According to PBE, B1 Bi1 In1 P1 (#25) has an atomic volume of 23.4 Å^3/atom.

At the PET-MAD-S 1.6+D3(BJ) (machine-learned potential) level, Au3 Cl1 Cs1 P1 (#156) (remark: doubtful: it relaxed to a cell whose proportions differ from the given one's by over 8%) shows a bulk modulus K of 23 GPa.

At the PBEsol level, Cu2 Ni1 Pt1 Si4 (#6) (at the lattice parameters of PtPd2NiSi4) shows a D(E) averaged from about 0.2 eV below to about 0.2 eV above EF of 0.343 states/eV per atom.

According to PBEsol, Ge1 N2 Tl1 (#194) has a D(E) averaged from about 0.2 eV below to about 0.2 eV above EF of 0.344 states/eV per atom.

At the PET-MAD-S 1.6 (machine-learned potential) level, wurtzite-stannite AZTS (remark: without LO-TO splitting) shows a highest-frequency Γ mode without LO–TO splitting of 337 cm-1.

At the PBE level, Al1 Ga1 N2 (#46) shows an E_f of -0.92 eV per atom.

According to PBEsol, Ge1 Si9 (#8) (external pressure of 3 GPa) has a maximum first-shell Si–neighbour separation r_max of 2.380 angstrom and a volume change of -3.025 %.

At the PET-MAD-S 1.6 (machine-learned potential) level, a sheet of MoSeTe (remark: without LO-TO splitting) shows a highest-frequency Γ mode without LO–TO splitting of 314 cm-1.